- hydroxylated (1̄11) face of monoclinic-phase HfO₂ bearing 2.3 terminal and 2.3 bridging OH groups per square nanometer, surface Hf atom (bonded to 6 O, and to O of the adsorbate; 1.6 Å below the adsorbate-free surface's top heavy atom) beside the adsorbed product of the step O-Hf(C5H5)(NMe2)2* + H2O → O-Hf(C5H5)(NMe2)(OH)* + HNMe2 (earlier: HfCp(NMe2)3 binds at O-H and loses NMe2 as HNMe2), adsorbed at a surface density of 0.76 × 10¹⁴ per cm²: r²SCAN+rVV10 (remark: the product may have lower forms) min. Hf-O bond distance 2.02 angstrom, longest Hf-O bond distance 2.25 angstrom, distance from surface Hf to the bonded O atom of the adsorbate 2.16 angstrom